DFT results

Formula	Symmetry	Functional	Result
C14H22CoN4O12	P-1	r2SCAN+rVV10	energy separation to the next valence band of the same spin 0.11 eV; separation of the valence-band edges of the two spin channels 0.42 eV
Rb3Ce3ZrSe8	R-3m	r2SCAN+rVV10	energy separation between the spin-up and spin-down valence band maxima 1.46 eV; width of the fully spin-polarized energy window above the CBM 0.08 eV
NaAgMn2Cl6	R3	r2SCAN+U	in-plane (ab) electron effective mass 0.39 mₑ; electron effective mass along c 0.46 mₑ
CsPbYCl6	P312	r2SCAN shifted to the HSE06 gap + spin-orbit coupling	refractive index for 589 nm light polarised normal to the c axis 1.78; index of refraction for c-polarized light (589 nm) 1.73
Fe3Ni	Immm	r2SCAN	iron 3d occupation number per atom 6.7; Fe 3d-band center vs. EF (occupied states) -2.85 eV; nickel 3d occupation number per atom 8.8; Ni 3d-band center vs. EF (occupied states) -2.88 eV
kappa-phase Zr9Mo4Co	-	r2SCAN	real relative permittivity (n² − k²) at 633 nm -3.8; imaginary part of the dielectric constant at a wavelength of 633 nm 28
RbMg2In2Cl7	C2/m	r2SCAN+rVV10	b-axis hole effective mass 1.0 mₑ; a-axis hole effective mass 1.5 mₑ
Ti8AlBi2	C2/m	r2SCAN	magnitude of CQ(Bi) 169 MHz; highest ν_NQR(Bi) 28.1 MHz